## Mg3Pt2Cu (Cmmm)
r²SCAN results
stiffness coefficient c<sub>11</sub>: 172 GPa
stiffness coefficient c<sub>12</sub>: 53.0 GPa
stiffness coefficient c<sub>13</sub>: 110 GPa
stiffness coefficient c<sub>22</sub>: 168 GPa
stiffness coefficient c<sub>23</sub>: 109 GPa
stiffness coefficient c<sub>33</sub>: 121 GPa

## tetragonal PaPdBa<sub>2</sub>O<sub>6</sub> (No. 123)
r²SCAN results
5f orbital population per Pa atom (occupied states): 1.6
centre of gravity of the occupied Pa 5f states with respect to the Fermi energy: -3.77 eV
2p orbital population per O atom (occupied states): 4.8
centre of gravity of the occupied O 2p states with respect to the Fermi energy: -3.62 eV

## tetragonal AlPd<sub>6</sub>Ge (No. 123)
r²SCAN results
4d orbital population per Pd atom (occupied states): 9.3
centre of gravity of the occupied Pd 4d states with respect to the Fermi energy: -2.82 eV
3p orbital population per Al atom (occupied states): 1.9
centre of gravity of the occupied Al 3p states with respect to the Fermi energy: -3.90 eV
4s orbital population per Ge atom (occupied states): 1.5
centre of gravity of the occupied Ge 4s states with respect to the Fermi energy: -8.29 eV

## monoclinic CrIn<sub>2</sub>ZnCl<sub>6</sub> (No. 8)
r²SCAN+U+rVV10 shifted to the HSE06 gap results
direct absorption onset at α = 1 μm⁻¹: 4.06 eV
computed onset–gap separation (E<sub>onset</sub> − E<sub>gap</sub>): 0.78 eV
direct absorption onset at α = 10 μm⁻¹: 5.12 eV
optical absorption coefficient for vertical transitions at a wavelength of 589 nm: 0.00 per μm
limiting efficiency of a 0.5-micrometre-thick solar cell based on the direct absorption spectrum: 0.6 %

## monoclinic WPuB<sub>3</sub> (No. 11)
r²SCAN results
2p orbital population per B atom (occupied states): 2.4
centre of gravity of the occupied B 2p states with respect to the Fermi energy: -4.87 eV

## trigonal ScSiTe<sub>3</sub> (No. 162)
r²SCAN+rVV10 results
Bader volume averaged over Sc sites: 12.1 Å³
Bader volume averaged over Si sites: 15.9 Å³
Bader volume averaged over Te sites: 41.7 Å³

## trigonal InErSrBr<sub>6</sub> (No. 163)
r²SCAN+rVV10 results
shortest Er–Br distance: 2.77 Å
shortest Sr–Br distance: 3.03 Å
shortest In–Br distance: 3.25 Å

## HgPbP14 (Pnma)
r²SCAN shifted to the HSE06 gap results
refractive index along the a axis at 589 nm: 3.46
refractive index for 589 nm light polarised parallel to the b-axis: 3.81
refractive index n in the crystallographic c direction at λ = 589 nm: 3.68